Simulation summary

1. a-InGaZnO4 with 6.9 surface OH sites per nm², band of the rock of SiH2 bonded to N and O (one mode per cell) at the reacting site before the step O-H* + O-SiH2(NEt2)* → (O)2SiH2* + HNEt2 (earlier: SiH2(NEt2)2 binds at O-H and loses NEt2 as HNEt2), computational cell 1.2 nm² in area: DFT-PBEsol (remark: not checked against measurements; one small patch, and a learned potential made the glass) integrated IR absorption intensity per cell, polarised along the surface normal 13 km/mol
2. cubic diamond (C), B–Mg defect pair (B_C–Mg_C), charge 0, spin 1/2, about Cs symmetry, nucleus: C with 4 C at 1.50 to 1.56 Å, 1.5 Å from the atom with the most spin, mean of 2 alike: r2SCAN on HSE06 geometries (remark: in a test radical the isotropic part was over 25% off the all-electron value) isotropic ¹³C hyperfine coupling constant -13.0 MHz, ¹³C anisotropic hyperfine parameter b (A∥ = a + 2b) 2.47 MHz
3. OH- and H-passivated Si(100)-2×1 (one of each per dimer, OH lining one side of the row and H the other), N atom (in a molecule with no bond to the surface; bonded to 2 H and C; accepting an H bond from O, donating an H bond to O) of intact adsorbed BuNH2, θ = 0.85 nm⁻²: r2SCAN on r2SCAN+rVV10 geometries (remark: the surface is metastable, as it has a lower form) Bader charge on N in the ground state -1.22 e, Bader charge on core-ionised N, counting the hole's positive charge -1.30 e, gain in QTAIM electron population of the adsorbate due to the core hole (exaggerates the charge transfer) 0.16
4. amorphous In-Ga oxide (In:Ga = 2:1), O vacancy (charge +1; the missing O was bonded to 2 In and 1 Ga; nearest metals In at 2.0 Å, Ga at 2.0 Å, In at 2.0 Å, In at 3.5 Å and In at 3.9 Å): DFT-r2SCAN (remark: not checked against measurements; a learned potential made the glass; the structure isn't a minimum in HSE06; it may ionize in a larger cell; this form is never the stable one in HSE06) standard deviation σ of the entire In, Ga and H hyperfine pattern in ESR 262.0 mT, residual In, Ga and H hyperfine-induced ESR width without the dominant nucleus (SD of the full spectrum about its centre) 170.4 mT, participation ratio P of the spin distribution (~180-atom cell, whole cell = 1) 0.076